We ran DFT (r2SCAN) on an In atom (bonded to 6 O; 2.38 Å from the defect) at an O vacancy (charge +2; the missing O was bonded to 2 In and 2 Ga; nearest metals Ga at 2.3 Å, Ga at 2.3 Å, In at 2.4 Å, In at 2.4 Å and In at 3.6 Å) in amorphous In-Ga-O with In:Ga = 2:1 (remark: such values missed their lab check, which had only other elements; a learned potential made the glass) and found that its ¹¹⁵In quadrupolar coupling constant C_Q is 187 MHz and its EFG asymmetry parameter η is 0.67.
When an In atom (with a share of the trapped electrons; neighbours O at 2.17, 2.24, 2.26, 2.27 and 2.31 Å; nearest metal In at 3.09 Å; 1.74 Å from the defect) at an O vacancy (charge 0; the missing O was bonded to 2 In and 1 Ga; nearest metals In at 1.7 Å, In at 1.9 Å, Ga at 2.6 Å, Ga at 3.1 Å and Ga at 3.4 Å) in amorphous In-Ga-Zn oxide (In:Ga:Zn = 3:2:1) is calculated with HSE06 on r2SCAN geometries (remark: such values missed their lab check, which had only other elements; a learned potential made the glass), the ¹¹⁵In quadrupolar coupling constant C_Q is 195 MHz and the EFG asymmetry parameter η is 0.35.
We ran DFT (r2SCAN) on an In atom (bonded to 5 O; to 6 O without the defect; 3.37 Å from the defect) at interstitial H (charge -1; as H on metal; nearest metals Zn at 1.7 Å, Zn at 1.7 Å, Zn at 2.6 Å, Zn at 2.7 Å and Zn at 3.0 Å) in a-InGaZnO (In:Ga:Zn = 2:1:3) (remark: such values missed their lab check, which had only other elements; a learned potential made the glass; usually not the lowest form at this charge; includes a lasting rearrangement of the glass) and found that its ¹¹⁵In quadrupolar coupling constant C_Q is 218 MHz and its EFG asymmetry parameter η is 0.61.
We ran LAK on r2SCAN geometries on an In atom (bonded to 6 O at 2.07 to 2.58 Å) in amorphous In-Zn-O with In:Zn = 5:1 (quenched sample no. 4, free of defects) (remark: such values missed their lab check, which had only other elements; a learned potential made the glass) and found that its ¹¹⁵In quadrupolar coupling constant C_Q is 159 MHz.